Calculated properties

Calculations on solid Ni(C10H20N3S2)2 (C10H20N3S2 has SMILES CCN(CC)C(=S)N=C([S-])N(CC)CC) (molecular crystal, space group P-1, 2 formula units per primitive cell) with rev-vdW-DF2 yield an average length of the Ni–S bonds of 2.162 Å, a closest intermolecular H···H contact of 2.00 Å, an intermolecular d<sub>min</sub>(S···H) of 2.81 Å, an intermolecular d<sub>min</sub>(C···H) of 2.71 Å and an intermolecular d<sub>min</sub>(Ni···C) of 3.84 Å.